Computed values

LaNi in Cmcm, (001) in-plane biaxial strain of -2% by CHGNet 0.3.0 (machine-learned potential) -> E$_{strain}$ 1.741 meV atom⁻¹, ⟨σ$_{∥}$⟩ (tension positive) -0.606 GPa
HfCoGa$_{2}$ in Cmcm, (100) in-plane biaxial strain of +2% by PET-OMat-S (machine-learned potential) -> E$_{strain}$ 6.169 meV atom⁻¹, ⟨σ$_{∥}$⟩ (tension positive) 3.106 GPa
Ni3Cu7 in C2/m, +3% biaxial strain in the (010) plane, other dimensions held by PET-OMat-S (machine-learned potential) -> E$_{strain}$ 20.17 meV atom⁻¹, ⟨σ$_{∥}$⟩ (tension positive) 8.754 GPa
Cs$_{2}$InCl$_{5}$ in P4/mmm, uniaxial strain ε = +0.5% along [100] by PET-OMat-S (machine-learned potential) -> E$_{strain}$ 0.045 meV atom⁻¹, σ (uniaxial, tension positive) 0.075 GPa